{"compound": "rock salt BaSe", "method": "HSE", "static permittivity": 12.5, "experiment": "static permittivity 10.7"}